DFT results

α-cristobalite SiO2(101) surface with 4.9 NH2/nm², band of the N-C stretch of CH3 bonded to N (mixed with the N-C stretch of CH2 bonded to C and N; C-C stretch of CH3 bonded to C; the higher in wavenumber of 2 such; one mode per cell) at the reacting site after the step N-H* + Hf(NEtMe)4 → N-Hf(NEtMe)3* + HNEtMe, 1.6 nm² cell
functional: rev-vdW-DF2
remark: one of several forms of this termination; the product may have lower forms
average bond length for the stretching mode: 1.462 Å